With PBEsol (partly with r²SCAN force constants) + T-matrix and Boltzmann transport, we obtain for Al on C's site in 4H-SiC (space group P63mc) (4H polytype, hexagonal (h) C site, charge -1, no free-carrier scattering, 1e20 defects/cm³, averaged over directions) (remark: the same calculation in r2SCAN missed its lab check on dopants that give free carriers; the defect's scattering is probably a little low; from a small supercell, whose images affect the defect strongly) a lattice thermal conductivity κL at 300 K including only the force-constant perturbation of the defect of 202 W/m-K.